Computed values

| Compound | Symmetry | Method | Magnetic moment [μB/atom] |
|---|---|---|---|
| AlB2-type CaSi2 | P6/mmm | r²SCAN+rVV10 | 0.00 |